Simulation summary

Task: estimate the HSE06 hybrid DFT result for AgAuIn4 (space group P-6m2) (3 + 3 superlattice) (remark: doubtful: differences from other cells or methods may come from unequal k-meshes, smearings or other settings).
Answer: density of electronic states g(E) within roughly 0.4 eV on either side of the Fermi level 0.307 states/eV per atom

Task: estimate the DFT (PBEsol) result for FeCo4ZnGa2 (space group P4/mmm).
Answer: polycrystalline shear modulus in the Voigt-Reuss-Hill approximation 87.87 GPa, Young's modulus (Voigt–Reuss–Hill average) 230.9 GPa, stiffness matrix element C11 364.2 GPa, stiffness matrix element C12 82.44 GPa, stiffness matrix element C13 175.8 GPa and stiffness matrix element C33 261.7 GPa

Q: What does DFT (PBEsol) give for TaNbMn2Ni4 (space group P4/mmm) ((1+1) SL)?
A: The density of electronic states g(E) within roughly 0.4 eV on either side of the Fermi level is 0.802 states/eV per atom, the near-EF spin polarization is -17.23 % and the maximum spin magnetic moment on a single atom is 2.094 μB.

Q: What does DFT (PBEsol) give for Al2SbAs (space group P-421m) ((2+2) SL)?
A: The V/N is 27 Å^3/atom.